DFT results

formula, space group, case, theory, remark, result
Mn2PdN, C2/m, -, HSE12s, -, largest single-site spin moment (m_max) 3.829 μ_B
tetragonal CdHg6MgS8, "P-42m, No. 111", "substitutional Te impurity at the S site (TeS) (next to 1 Cd and 3 Hg), 1 in every 16 substituted", r2SCAN, -, substitution energy 0.41 eV
IrCo2NiGa4, R-3m, "(11-20) surface, 4.1 Å film", HISS, -, magnetic moment 0.45 μ_B/atom
monoclinic Al2In3P5, "Cm, No. 8", "substitutional Pb impurity at the Al site (PbAl) (site 1 of 2), 1 in every 6 substituted", r2SCAN, doubtful, total spin moment m_s of the cell 0.250 μ_B; largest single-site spin moment (m_max) 0.029 μ_B
Zr2NbTe6, C2/m, "sheet, 2 layers", HSE06+D3(BJ), -, work function Φ 4.81 eV
tetragonal YNi2B2C (yttrium nickel borocarbide), "I4/mmm, No. 139", "(100) surface, film 7.0 angstroms in thickness", PBEsol, -, surface energy γ 2.44 J m-2
monoclinic Se4Sn3(001), "C2/m, No. 12", film 6.2 angstroms in thickness, TM, doubtful: it includes the strain energy of another functional's geometry, surface energy γ 0.48 J m-2
tetragonal CeIn2LaPt8, "P-4m2, No. 115", -, r2SCAN, -, atomic volume 18.7 Å3/atom
tetragonal Cl5Cs2In, "P4/mmm, No. 123", -, HSE06, -, calculated widest gap in the density of states around E_F 4.291 eV; calculated ε(lowest unoccupied) − ε(highest occupied) 4.291 eV
monoclinic Cu2Pd7, "C2/m, No. 12", -, PET-OMAD-S (machine-learned potential), -, atomic volume 13.9 Å3/atom
monoclinic Ge3Mo2Si, "Cm, No. 8", -, PBEsol, -, bulk elastic modulus 189 GPa
Cu2STe, I-42d, "(110) surface, 7.7 Å film", BEEF-vdW, -, density of states within about 0.2 eV of the Fermi energy 0.530 states/eV per atom
hexagonal NiP2W, "P6_3/mmc, No. 194", -, LDA, doubtful: it includes the strain energy of another functional's geometry, formation energy per atom -0.57 eV/atom
cubic AuCTi3, "Pm-3m, No. 221", "neutral C vacancy (VC), periodic cell with 40 atoms", PBEsol+DMFT, -, largest screened d-shell local moment in the paramagnetic phase 0.209 μ_B; largest instantaneous d-electron local moment 1.627 μ_B
tetragonal Bi2Rb2Sc2Se, "I4/mmm, No. 139", "neutral Se vacancy (VSe), periodic cell with 35 atoms", r²SCAN+rVV10, -, density of states within about 0.4 eV of the Fermi energy 0.302 states/eV per atom
triclinic Ag2Au8Cr(010), "P-1, No. 2", film 9.8 angstroms in thickness, r2SCAN, not the ground state, spin polarisation in the vicinity of the Fermi level 8.50 %; largest single-site spin moment (m_max) 3.966 μ_B